formula, method, remark, result
lone copper adatom at a B step on Cu(111) whose edge has cobalt in every second site, transition-state theory on r²SCAN+rVV10 with PBEsol's prefactor, "this method missed its lab check on barriers; the added element's arrangement is assumed; the prefactor is assumed, and may be tenfold off; only a scale, as the barrier is under 3 kT", exchange rate per path for step descent at 100 °C 1.7e+11 s⁻¹; exchange rate per path for step descent at 250 °C 3.5e+11 s⁻¹; exchange rate per path for step descent at 400 °C 5.2e+11 s⁻¹
"a single Rh adatom at a B step (with a triangular microfacet), with Si in every second site of its edge, of Rh(111)", transition-state theory on r²SCAN+rVV10 with PBEsol's prefactor, "this method missed its lab check on barriers; the slab's magnetism may be an artefact; the added element's arrangement is assumed; the prefactor is assumed, and may be tenfold off", exchange rate per path for step descent at 25 °C 1.9e+08 s⁻¹; exchange rate per path for step descent at 100 °C 1.2e+09 s⁻¹; exchange rate per path for step descent at 250 °C 1.1e+10 s⁻¹; exchange rate per path for step descent at 400 °C 3.5e+10 s⁻¹
"single copper adatom at an A-type step, with its square microfacet, on Al(111)", transition-state theory on RPBE with r²SCAN+rVV10's prefactor, "the same calculation in r2SCAN+rVV10 missed its lab check on barriers; the prefactor is assumed, and may be tenfold off; only a scale, as the barrier is under 3 kT", exchange rate per path for step descent at 25 °C 1.6e+12 s⁻¹; exchange rate per path for step descent at 100 °C 1.8e+12 s⁻¹; exchange rate per path for step descent at 250 °C 2e+12 s⁻¹; exchange rate per path for step descent at 400 °C 2.1e+12 s⁻¹
isolated ruthenium adatom at an A step on Ru(0001), transition-state theory on r²SCAN+rVV10 with PBEsol's prefactor, "this method missed its lab check on barriers; the slab's magnetism may be an artefact; the prefactor is assumed, and may be tenfold off", exchange rate per path for step descent at 25 °C 20000 s⁻¹; exchange rate per path for step descent at 100 °C 900000 s⁻¹; exchange rate per path for step descent at 250 °C 7e+07 s⁻¹; exchange rate per path for step descent at 400 °C 7.8e+08 s⁻¹
Ta adatom at a close-packed Mo(110) step, transition-state theory on PBEsol with r²SCAN+rVV10's prefactor, "the same calculation in r2SCAN+rVV10 missed its lab check on barriers; the prefactor is assumed, and may be tenfold off", exchange rate per path for step descent at 25 °C 22 s⁻¹; exchange rate per path for step descent at 100 °C 3300 s⁻¹; exchange rate per path for step descent at 250 °C 980000 s⁻¹; exchange rate per path for step descent at 400 °C 2.3e+07 s⁻¹
lone iridium adatom at a B step on Ir(111) whose edge has tantalum in every second site, transition-state theory on r²SCAN+rVV10, "this method missed its lab check on barriers; the program warned about an electronic state; the added element's arrangement is assumed; the prefactor is assumed, and may be tenfold off", exchange rate per path for step descent at 25 °C 100000 s⁻¹; exchange rate per path for step descent at 100 °C 3.1e+06 s⁻¹; exchange rate per path for step descent at 250 °C 1.6e+08 s⁻¹; exchange rate per path for step descent at 400 °C 1.4e+09 s⁻¹
"single iridium adatom at an A-type step, with its square microfacet, on Co(0001)", transition-state theory on r²SCAN+rVV10 with RPBE's prefactor, "this method missed its lab check on barriers; the prefactor is assumed, and may be tenfold off", exchange rate per path for step descent at 25 °C 2e+10 s⁻¹; exchange rate per path for step descent at 100 °C 4.9e+10 s⁻¹
isolated osmium adatom at an A step on Os(0001), transition-state theory on RPBE with r²SCAN+rVV10's prefactor, "the same calculation in r2SCAN+rVV10 missed its lab check on barriers; the prefactor is assumed, and may be tenfold off", exchange rate per path for step descent at 25 °C 5.1e-05 s⁻¹; exchange rate per path for step descent at 100 °C 0.13 s⁻¹; exchange rate per path for step descent at 250 °C 930 s⁻¹; exchange rate per path for step descent at 400 °C 130000 s⁻¹
"single titanium adatom at an A-type step, with its square microfacet, on Ni(111)", transition-state theory on RPBE, "the same calculation in r2SCAN+rVV10 missed its lab check on barriers; the prefactor is assumed, and may be tenfold off", exchange rate per path for step descent at 25 °C 9.6e+09 s⁻¹; exchange rate per path for step descent at 100 °C 3e+10 s⁻¹; exchange rate per path for step descent at 250 °C 1.1e+11 s⁻¹